Calculated properties

Crystal, Symmetry, Case, expt., Theory, Remark, Magnetic moment [μB/atom]
VSe2, P-3m1, "sheet, 1 layer", -, PBE+D3(BJ), not the ground state, 0.2
TaCo2Cu, P3m1, "(11-20) surface, 5.3 Å film", -, r2SCAN, -, 0.8
AlCuCo(110) surface, I4mm, film thickness 4.0 Å, -, PBEsol, -, 0.4
TiNb2MnP2, Pmn21, -, -, r2SCAN+rVV10, -, 0.4
CrTiSe2, P-3m1, -, -, PBEsol, -, 0.9
BiMn, P63/mmc, -, saturation moment per atom 1.9 μB (NiAs type), LDA, -, 1.6
NiMo, -, "(001)-oriented film, t_film ≈ 11 Å, surface ∥ parent {001}_tet, W replacing the outermost Mo", -, PBE, -, 0.2
LiPd2Mn(110) surface, Fm-3m, film thickness 8.5 Å, -, PW91, -, 1.1
CuNi, -, "(100)-oriented film, roughly 8 Å in thickness, corresponding to a {111} face of the cubic parent", -, PBEsol, -, 0.1
Heusler ZrCo2Sn, Fm-3m, "(110) surface, 4.4 Å film", -, PBEsol, -, 0.0
Cu3Mn9CN2, P-3m1, -, -, AM05, -, 1.2
TaCrO4, I41md, -, -, PBE+rVV10L+U, -, 0.5